Simulation summary

According to r2SCAN+SOC, the (10-10) surface of Ca3PdAl3Ge2 (space group P-62m) (6.0 Å film) has a calculated band gap of 0.00 eV. According to EAM (force field), Ta4Pt (space group I4/m, #87) (remark: without LO-TO splitting) has a top optical phonon of 156 cm-1. At the r2SCAN+SOC level, a Si substitutional on Al (next to 5 Al, 2 Rh and 2 Ti) in Ti2RhCuAl8 (space group P4/mmm, #123) (1 out of 16) shows a density of states within about 0.4 eV of the Fermi level of 0.445 states/eV per atom. According to GLLB-SC, HgHI (space group P1) has a calculated band gap of 2.63 eV.